Simulation summary

Q: What does transition-state theory on ωB97M-V//r²SCAN+rVV10 give for the reaction O-H* + BCl3 → O-BCl2* + HCl (first ligand exchange) on α-cristobalite SiO2(101) with single silanols (one OH per surface Si) at 4.9 per nm² (1.63 nm² slab cell) (remark: r2SCAN+rVV10 missed its lab check on barriers; a lower path may exist; other bonds change too)?
A: The log10(k/s⁻¹) from the adsorbed state at 300 °C is 9.0 and the log10(k/s⁻¹) from the adsorbed state at 400 °C is 9.5.